hafnium zirconium titanium nitride HfZr2TiN4 (P3m1, no. 156), neutral Hf-on-Ti antisite, 32-atom simulation cell by DFT-HSE06 => density of states within about 0.4 eV of the Fermi energy 0.217 states/eV per atom
Sc2Ru3Ni (R-3m) by HSE12s => density of states within about 0.4 eV of the Fermi energy 0.433 states/eV per atom
tin germanide Sn2Ge5 (P1, no. 1) by DFT (LDA) => density of states within about 0.4 eV of the Fermi energy 0.068 states/eV per atom
θ-TaN (P-6m2), Nb substituting for Ta, 5.56% Nb by TPSS => density of states within about 0.4 eV of the Fermi energy 0.052 states/eV per atom
intermetallic Sr2Zn4AlSn3 (C222, no. 21), In incorporated on the Zn sublattice (site 2 of 3), 1/12 substitution by MVS => density of states within about 0.4 eV of the Fermi energy 0.192 states/eV per atom
BaScB2O6 (R-3) by DFT-r2SCAN => density of states within about 0.4 eV of the Fermi energy 0.441 states/eV per atom
In3Se2S2 (R3m, no. 160), neutral interstitial In, 28-atom simulation cell by DFT-r2SCAN => density of states within about 0.4 eV of the Fermi energy 0.168 states/eV per atom
intermetallic NbRuNiAl (I-4m2, no. 119) by DFT-r2SCAN => density of states within about 0.4 eV of the Fermi energy 0.617 states/eV per atom
intermetallic Sr2PdNi3Sn4 (P-4m2, no. 115), neutral Ni-on-Sn antisite (site 3 of 3), 30-atom simulation cell by DFT (LDA) => density of states within about 0.4 eV of the Fermi energy 0.660 states/eV per atom
barium scandium lead oxide Ba4ScPb3O12 (Im-3m, no. 229), As incorporated on the Pb sublattice, 1/6 substitution by HLE17 => density of states within about 0.4 eV of the Fermi energy 0.531 states/eV per atom
Cu3AsS4 (P-43m), V substituting for Cu, 1 in 12 by r2SCAN+SOC => density of states within about 0.4 eV of the Fermi energy 0.315 states/eV per atom
Nb2VCN2 (P3m1) by DFT-r2SCAN => density of states within about 0.4 eV of the Fermi energy 0.415 states/eV per atom
intermetallic Au3Ag7In2 (P3m1, no. 156), neutral Ag monovacancy (site 5 of 7), 48-atom simulation cell by DFT-HSE06 => density of states within about 0.4 eV of the Fermi energy 0.279 states/eV per atom
intermetallic YRuZn2 (I4/mmm, no. 139), neutral Zn monovacancy, 32-atom simulation cell by DFT-HSE06 => density of states within about 0.4 eV of the Fermi energy 0.297 states/eV per atom
Ta5CN4 (P-6m2) by DFT-HSE06 => density of states within about 0.4 eV of the Fermi energy 0.229 states/eV per atom
iridium platinum germanide Ir3PtGe4 (Pm, no. 6) by vdW-DF-C09 => density of states within about 0.4 eV of the Fermi energy 0.370 states/eV per atom